DFT results

Within DFT (r2SCAN), VWN2 (Imm2) (-1% strain applied along the [100] axis) is found to have a volume of 9 Å³ per atom.
WTiCN (P-3m1) (ε_biax = -1.5% in the (0001) plane) was studied in WC, where its density of states at the Fermi level equals 0.675 states/eV per atom.
Within DFT (PBEsol), ordered W0.75Mo0.25O3 (Pmm2) (-3% strain applied along the [001] axis) is found to have a lattice constant a of 5.349 Å, a lattice constant b of 10.70 Å, a lattice constant c of 3.819 Å, a density of 6.376 g/cm³, a mean distance to the nearest neighbour of 1.835 Å and a shortest distance from Mo to its first shell of neighbours of 1.725 Å.
Within TPSS, Ru3ZrN4 (C2/m) is found to have a density of states within about 0.2 eV of the Fermi level of 0.522 states/eV per atom.
Sr4Nb2O9 (P-3m1) was studied in SCAN (remark: doubtful: it includes the strain energy of another functional's geometry), where its energy of formation equals -3.1 eV per atom.
Cr6OsO12 (R-3) was studied in PBE+U, where its net moment equals 1.1 μB per atom.
Within PET-OMat-S (machine-learned potential), ordered CoGa0.5Al0.5 (P4/mmm) (+3% strain applied along the [110] axis) is found to have a volume of 12 Å³ per atom.
ordered InSe0.25S0.75 (Pm) was studied in DFT (PBEsol), where its lattice constant a equals 4.423 Å, its lattice constant b equals 3.993 Å, its lattice constant c equals 10.77 Å, its density equals 5.541 g/cm³, its mean distance to the nearest neighbour equals 2.542 Å and its β of the conventional cell equals 90.31 °.
GaAl2NAs2 (P3m1) was studied in hybrid DFT (HSE06), where its computed band gap equals 0.0 eV.
hexagonal lanthana (P-3m1) (ε_biax = +1.5% in the (0001) plane) was studied in DFT (PBE), where its mean electron mass equals 1.39 electron masses.
Within PBE+D3(BJ), ordered GaSe0.5S0.5 (P-6m2) is found to have a shear modulus (Hill average) of 19.73 GPa, a Young's modulus (Hill average) of 49.32 GPa, an elastic constant C11 of 100.0 GPa, an elastic constant C12 of 26.72 GPa and an elastic constant C13 of 10.46 GPa.
Na4PNF2 (P3m1) (3 GPa) was studied in DFT (PBE), where its change in volume equals -9.330 %.
A 2D sheet of NbWS2Se2 (uniaxial ε = +1% along the shortest lattice translation) was studied in GFN1-xTB (tight binding), where its density of states within about 0.2 eV of the Fermi level equals 0.760 states/eV per atom, its energy relative to the unstrained cell equals 0.764 meV/atom and its uniaxial stress, positive in tension equals 0.686 N/m.
Cu (Fm-3m) was studied in DFT (LDA), where its density of states within about 0.2 eV of the Fermi level equals 0.305 states/eV per atom and its mean Fermi velocity equals 10.86 10⁵ m/s.
Within PBE+U, FeNiTi2O6 (R3) is found to have a net moment of 0.6 μB per atom.
Within AM05, In3PAsSb (Imm2) (ε_biax = -0.75% in the (001) plane) is found to have an energy relative to the unstrained cell of 0.820 meV/atom and a mean in-plane stress, positive in tension of -0.560 GPa.